{"formula": "tetragonal Ge1 Si3 Ta1 W1", "sg": "P4mm", "case": "(100) biaxial strain, ε_∥ = +1.6%, ε_⊥ = 0", "xc": "PBEsol", "lowest ω_opt(Γ) (< 0 if imaginary) [cm^-1]": 130.0}
{"formula": "monoclinic Al3 Bi3 Cd3 S2 Se1", "sg": "Cm", "xc": "PET-OMat-S (machine-learned potential)", "remark": "without LO-TO splitting", "maximum zone-center phonon frequency (no LO-TO splitting) [cm^-1]": 385}
{"formula": "tetragonal gold zinc germanide (Au₄ZnGe₂)", "sg": "P4/mmm", "xc": "optB88-vdW", "density of electronic states g(E) within roughly 0.2 eV on either side of the Fermi level [states/eV per atom]": 0.220}
{"formula": "zinc-blende strontium oxide", "sg": "F4̄3m", "xc": "rigid-ion Morse (force field)", "total energy with respect to the NaCl-type structure [meV/atom]": 288.6}
{"formula": "rhombohedral mercury(II) oxide (HgO)", "sg": "R3m", "xc": "v2-sregTM", "computed band gap [eV]": 0.00, "measured": "HgO (montroydite, Pnma): band gap = 1.9 eV"}
{"formula": "CdZn3Se2Te2", "sg": "P3m1", "xc": "PET-MAD-S 1.6 (machine-learned potential)", "VRH shear modulus G [GPa]": 21.18, "VRH-averaged elastic modulus E [GPa]": 55.42, "C11 [GPa]": 75.60, "C12 [GPa]": 33.20, "C13 [GPa]": 29.72, "C33 [GPa]": 99.55}
{"formula": "TaNi3Al2", "sg": "P4/mmm", "xc": "PBEsol", "lowest ω_opt(Γ) (< 0 if imaginary) [cm^-1]": 114.7, "phonon resistivity ρ_ph perpendicular to c at room temperature [μΩ·cm]": 11.68, "phonon-induced electrical resistivity in the c direction at room temperature [μΩ·cm]": 16.49, "mean free path of electrons at room temperature [nm]": 7.517}
{"formula": "La2B3C", "sg": "Imm2", "xc": "PBEsol", "unit-cell edge length a [angstrom]": 3.129, "lattice parameter b [angstrom]": 8.819, "unit-cell edge length c [angstrom]": 5.409, "volumetric mass density [g/cc]": 7.172, "mean distance to the closest neighbouring atom [angstrom]": 2.115}
{"formula": "orthorhombic TiWRuAl₃ intermetallic", "sg": "Amm2", "xc": "r2SCAN+SOC", "remark": "doubtful: it includes the strain energy of another functional's geometry", "formation energy [eV per atom]": -0.40}
{"formula": "trigonal gold chromium oxide (Au₂CrO₂)", "sg": "P3̄m1", "case": "ε_biax = +1% in the (0001) plane", "xc": "LDA", "spin polarization near the Fermi level [%]": 87.56, "maximum local spin moment [μ_B]": 2.524}
{"formula": "tetragonal ruthenium nickel aluminum germanide (Ru₂Ni₄AlGe₅)", "sg": "I4/mmm", "xc": "SevenNet-0 (machine-learned potential)", "formation energy [eV per atom]": -0.24}
{"formula": "rock-salt lead selenide", "sg": "Fm3̄m", "case": "applied [110]–[001] shear of +2.25%", "xc": "r2SCAN+rVV10", "mean distance to the closest neighbouring atom [angstrom]": 3.070, "min. Se–1NN distance [angstrom]": 3.070, "d_max from Se to its first coordination shell [angstrom]": 3.070}
{"formula": "rhombohedral B1 Nb1 Se1", "sg": "R3̄m", "xc": "r2SCAN+rVV10", "cell volume per atom [Å³/atom]": 15.1}
{"formula": "trigonal Al6 As2 N3 P1", "sg": "P31m", "xc": "HSE06", "computed band gap [eV]": 0.00}
{"formula": "rhombohedral Hg1 S1 Te3 Zn3", "sg": "R3m", "case": "fixed HgCd₃STe₃ cell", "xc": "LDA", "computed band gap [eV]": 0.00}
{"formula": "CdCuTeF", "sg": "P4/nmm", "xc": "PBEsol+D3(BJ)", "formation energy [eV per atom]": -0.76}